formula & space group & case & functional & bond distance r_Si–C (bond with the largest elongation, ε$_{tensile}$ = 12.5%) [Å] & bond distance r_Si–C (bond with the largest elongation, ε$_{tensile}$ = 15%) [Å] & bond distance r_Si–C (bond with the largest elongation, ε$_{tensile}$ = 17.5%) [Å] & bond distance r_Si–C (bond with the largest elongation, ε$_{tensile}$ = 20%) [Å] & bond distance r_Si–C (bond with the largest elongation, ε$_{tensile}$ = 22.5%) [Å] & bond distance r_Si–C (bond with the largest elongation, ε$_{tensile}$ = 25%) [Å] \\
\hline
silicon carbide (SiC) & P6$_3$mc & hexagonal wurtzite, tensile loading parallel to [2-1-10], cell otherwise free to deform & r²SCAN & 2.004 & 2.031 & 2.060 & 2.089 & 2.118 & 2.147 \\